Calculated properties

| Crystal | Theory | Energy from the start [eV] |
|---|---|---|
| Si: silicon with 2 Si added, in charge state +2, structure bbb4d9 | PBEsol | 0.12 |